the reaction Ru(PhEt)(chd)* → Ru(cyclo[C(CHCH3)CHCHCHCHCH])(chd)* + H* on Ru(0001) precovered with 10.1 H per nm², 1.59 nm² cell, PhEt: ethylbenzene, chd: 1,3-cyclohexadiene by optB88-vdW//rev-vdW-DF2 (remark: the same calculation in rev-vdW-DF2 missed its lab check on clean surfaces' barriers; the search may have missed a lower arrangement of the layer) => activation energy from the adsorbed reactant 0.42 eV, change in transition-state energy from the clean surface, with both energies relative to the gas 0.37 eV